Calculated properties

At the r2SCAN level, an O atom (bonded to 2 In and 1 Ga; 2.62 Å from the defect) at interstitial H (charge -1; as H on metal; nearest metals In at 1.9 Å, Zn at 1.9 Å, In at 2.3 Å, Ga at 3.1 Å and In at 3.3 Å) in low-density non-crystalline InGaZnO₄ (mass density 4.75 g/cm³) (remark: such values missed their lab check; a learned potential made the glass; usually not the lowest form at this charge; includes a lasting rearrangement of the glass) shows an oxygen-17 quadrupolar coupling C_Q of 4.06 MHz and a quadrupole asymmetry parameter η of 0.16.